## gas-phase dissociation ZrCl4(NMe3) → ZrCl4 + NMe3
B2GP-PLYP-D3(BJ)//ωB97X-D3(BJ) results
remark: not checked against measurements
bond dissociation energy at 0 K: 1.14 eV

## vapor-phase elimination of atomic F from AlFCl2 to give AlCl2
B2GP-PLYP-D3(BJ)//ωB97X-D3(BJ) results
remark: not checked against measurements
bond dissociation energy at 0 K: 6.55 eV

## vapor-phase elimination of atomic I from MnI(CO)3 to give Mn(CO)3
ωB97M-V//ωB97X-D3(BJ) results
remark: not checked against measurements; the double hybrid and the other functionals disagree; a ground state's spin is unsure
bond dissociation energy at 0 K: 2.85 eV

## vapor-phase elimination of atomic Cl from SiF3Cl to give SiF3
CCSD(T)//ωB97X-D3(BJ) results
remark: not checked against measurements
bond dissociation energy at 0 K: 5.05 eV

## the gas-phase dissociation GeOF2 → GeF2 + O
CCSD(T)//ωB97X-D3(BJ) results
remark: not checked against measurements
bond dissociation energy at 0 K: 3.03 eV

## homolytic cleavage of the Bi–Br bond in gaseous BiBr
CCSD(T)//ωB97X-D3(BJ) results
remark: not checked against measurements
bond dissociation energy at 0 K: 2.47 eV

## the gas-phase dissociation GeCl3(StBu) → GeCl2(StBu) + Cl
B2GP-PLYP-D3(BJ)//ωB97X-D3(BJ) results
remark: not checked against measurements
bond dissociation energy at 0 K: 3.75 eV

## gas-phase dissociation Si(nBu)Cl2 → SiCl2 + nBu
r²SCAN-D4//ωB97X-D3(BJ) results
remark: not checked against measurements
bond dissociation energy at 0 K: 2.00 eV